Sc4C2SSe [P-6m2], (11-20) surface, 3.4 Å film
functional: r2SCAN meta-GGA
surface energy γ: 1.22 J/m²

S1 Sn1(001) slab [P4/nmm], 17.2 Å film
functional: HISS+SOC
remark: doubtful: it includes the strain energy of another functional's geometry
surface energy γ: -0.20 J/m²

Ba1 Si1 Sr1(100) slab [Pnma], 16.8 Å film
functional: HISS+SOC
remark: doubtful: it includes the strain energy of another functional's geometry
surface energy γ: 0.52 J/m²

In1 S2 Se2 Ta2(100) slab [Imm2], 5.1 Å film
functional: DFT-LDA
remark: doubtful: it includes the strain energy of another functional's geometry
surface energy γ: 1.12 J/m²

Cu1 Hf1 Rh1 Zn1(110) slab [F-43m], 10.9 Å film
functional: r2SCAN+SOC
remark: doubtful: it includes the strain energy of another functional's geometry
surface energy γ: 1.72 J/m²

Ir1 La3 Pd2 Sn3(10-10) slab [P-62m], 6.5 Å film
functional: HSE06 hybrid DFT
remark: doubtful: it includes the strain energy of another functional's geometry
surface energy γ: 1.09 J/m²

Ge1 O6 Sr1 Te1(11-20) slab [P312], 7.6 Å film
functional: MACE-MPA-0 (machine-learned potential)
surface energy γ: 1.09 J/m²

InGa2As2Sb [Cm], (010) surface, 4.2 Å film
functional: r2SCAN+D4
surface energy γ: 0.57 J/m²